Computed values

When a Sb_i[0] center in LiSbTe2 (space group No. 164) (36-atom supercell, referenced to the pure elements) is calculated with rev-vdW-DF2 (remark: doubtful), the defect formation energy is 2.17 eV.
We ran PET-OMAD-S (machine-learned potential) on a Si_Sn[0] center (next to 4 Sn) in ordered Sn0.75Si0.25 (space group No. 115) (supercell size: 32 atoms, chemical potential limit: Sn-rich) and found that its defect formation energy is -0.11 eV.